First-principles data

Ag3Ga4 in C2/m was studied in r2SCAN, where its volume equals 17.9 Å³/atom. Ni6Cu5Sn in Cmmm was studied in r2SCAN, where its volume equals 11.6 Å³/atom.